Computed values

Calculations on SiGe(11-20) (space group No. 156) (H-passivated thin film, t = 7.9 Å) with DFT-PBE yield a z$_{max}$ − z$_{min}$ of the non-H nuclei in the slab of 6.045 Å and a d$_{min}$ (non-H atoms only) of 2.366 Å. Calculations on SnGe(110) (space group No. 216) (H-passivated thin film, t = 10.8 Å) with DFT-PBEsol yield a z$_{max}$ − z$_{min}$ of the non-H nuclei in the slab of 8.556 Å and a d$_{min}$ (non-H atoms only) of 2.621 Å. With DFT-PBEsol, we obtain for the (001) surface of diamond cubic Si (space group Fd-3m) (9.5 Å film, hydrogen-capped) a z$_{max}$ − z$_{min}$ of the non-H nuclei in the slab of 8.087 Å and a d$_{min}$ (non-H atoms only) of 2.338 Å. With DFT-PBE, we obtain for diamond-cubic Ge(111) (H-passivated thin film, t = 6.7 Å) a z$_{max}$ − z$_{min}$ of the non-H nuclei in the slab of 4.045 Å and a d$_{min}$ (non-H atoms only) of 2.474 Å. With DFT (r2SCAN), we obtain for the (10-10) surface of 2H-SiC (space group P63mc) (10.7 Å film, hydrogen-capped) a z$_{max}$ − z$_{min}$ of the non-H nuclei in the slab of 8.828 Å and a d$_{min}$ (non-H atoms only) of 1.869 Å.